PbSiO3 [P2/c]
functional: r2SCAN+rVV10
heat of formation: -2.41 eV atom⁻¹
expt.: formation enthalpy = -273.83 kcal/mol (alamosite)